Simulation summary

crystal & symmetry & functional & mean atomic volume [Å³/atom] \\
\hline
Pd2SeS & P21/c & r²SCAN+rVV10 & 18.5 \\